| crystal | space group | functional | formation energy from the elements [eV atom⁻¹] | lab value |
|---|---|---|---|---|
| monoclinic SeBr2Cl3F6 | #12 | r²SCAN+rVV10 | -1.0 | - |
| tetragonal Al3Cu4Mg | #123 | DFT (r2SCAN) | -0.2 | - |
| tetragonal In4CuIr | #123 | DFT (r2SCAN) | -0.2 | - |
| HfFe6P4 | P-6m2 | DFT (r2SCAN) | -0.5 | - |
| orthorhombic GaScLa | #63 | DFT (r2SCAN) | -0.5 | - |
| tetragonal Pt7Ge2Sb | #139 | DFT (r2SCAN) | -0.3 | - |
| monoclinic Pt8Ru2Ni | #12 | DFT (r2SCAN) | 0.0 | - |
| hexagonal InPd2Ce | #194 | DFT (r2SCAN) | -0.8 | - |
| monoclinic Ba2SbO2SBr | #11 | r²SCAN+rVV10 | -2.3 | - |
| La3YBi4 | Cmmm | r²SCAN+rVV10 | -1.3 | - |
| orthorhombic AuGd | #63 | DFT (r2SCAN) | -0.9 | - |
| trigonal NpInPbCl6 | #163 | r²SCAN+rVV10 | -1.7 | - |
| monoclinic Np3HgK2O12 | #12 | DFT (r2SCAN) | -2.4 | - |
| orthorhombic TiNaRbS3 | #63 | r²SCAN+rVV10 | -1.5 | - |
| rhombohedral Ga5Ag12Sr2 | #166 | DFT (r2SCAN) | -0.2 | - |
| tetragonal Pd4ScSr2Ge3 | #115 | DFT (r2SCAN) | -0.8 | - |
| hexagonal Al3OsGd3Ge2 | #189 | DFT (r2SCAN) | -0.8 | - |
| tetragonal ZnRhNiTa | #119 | DFT (r2SCAN) | -0.4 | - |
| orthorhombic UAuFrTe3 | #63 | r²SCAN+rVV10 | -0.9 | - |
| Na2Bi(CO3)(PO4) | P21/m | DFT (r2SCAN) | -2.0 | - |
| trigonal Au2Pt | #164 | DFT (r2SCAN) | 0.0 | - |
| GaCr2VO6 | R3 | r²SCAN+U | -2.3 | - |
| InPuBr4 | C2/c | r²SCAN+rVV10 | -1.5 | - |
| monoclinic Mo5Nb2Ti5 | #12 | DFT (r2SCAN) | -0.1 | - |
| monoclinic MnKPSe5 | #12 | r²SCAN+rVV10 | -0.6 | - |
| monoclinic HfCuCsTe2Se | #11 | r²SCAN+rVV10 | -1.1 | - |
| Sr2Pd3InAs4 | P-4m2 | DFT (r2SCAN) | -0.8 | - |
| orthorhombic calcium tellurite (CaTeO3) | #62 | DFT (r2SCAN) | -2.1 | CaTeO3 (phase not stated): formation enthalpy -1123 kJ/mol, or -2.328 eV/atom |
| tetragonal GaVTi2 | #131 | DFT (r2SCAN) | -0.3 | - |
| YThOsGa | Amm2 | DFT (r2SCAN) | -0.6 | - |
| tetragonal Ru3NbTa4 | #123 | DFT (r2SCAN) | -0.4 | - |
| orthorhombic Pd2YLa | #38 | DFT (r2SCAN) | -0.9 | - |